Simulation summary

OsO2Br2 [I4/mmm] by r2SCAN+rVV10 → dNN(Os–O) 1.85 Å, dNN(Os–Br) 2.49 Å
V2MnCo3Ga2 [Pn-3m] by r²SCAN → dNN(Mn–Ga) 2.49 Å, dNN(V–Co) 2.49 Å, dNN(V–Mn) 2.49 Å